{"compound": "fluorine atom in an interstitial hole at the Σ5 (310)[001] symmetric tilt coincidence-site-lattice boundary in CsCl-structure RuAl", "system": "one solute atom per 0.84 nm²", "method": "RPBE", "remark": "not checked against measurements", "segregation energy at the most stable site, relative to an interstitial site in bulk RuAl (negative = favourable) [eV]": -2.63}